Simulation summary

crystal & space group & case & functional & remark & A(⁹¹Zr) principal value (smallest in magnitude) [MHz] & intermediate-magnitude principal value of the ⁹¹Zr hyperfine tensor [MHz] & ⁹¹Zr hyperfine interaction tensor eigenvalue of greatest magnitude [MHz] \\
\hline
monoclinic ZrO2 & P21/c & Cl on O's site, charge 0, spin 1/2, on the O site with 3 Zr at a mean 2.09 Å, about C1 symmetry, nucleus: Zr with 7 O at 2.03 to 2.32 Å, 4.02 Å from the atom with the most spin & HSE & hardly checked against measurements for such a metal; much of the isotropic part may be the PAW potential's error; the isotropic part is numerically unsure by about 3 MHz; the orbital term is left out, and may be large; the isotropic part lacks core polarization & 2.92 & 3.26 & 5.48 \\